Simulation summary

CdO (Fm-3m), (110) surface, 8.5 Å film; DFT-LDA; calculated VBM–CBM gap 0.00 eV [measured: CdO (Fm-3m): optical gap = 2.3 eV (undoped)]